Computed values

r2SCAN meta-GGA gives a lead dopant on a niobium site in ferroelectric LN a net atomic charge of Pb from Bader analysis, defect charge state +1 of 2.21 e, a net atomic charge of Pb from Bader analysis, defect charge state -1 of 2.23 e and a net atomic charge of Pb from Bader analysis, defect charge state -3 of 1.47 e.